First-principles data

MACE-MPA-0 (machine-learned potential) run on FePt2Ni [#123], In_{Fe} center, 1 out of 8 finished: substitution energy = -0.19 eV
DFT-PBEsol run on Ga6PAs5 [#6], Si_{Ga} center (site 3 of 6), 1 out of 12 (remark: doubtful) finished: substitution energy = 1.20 eV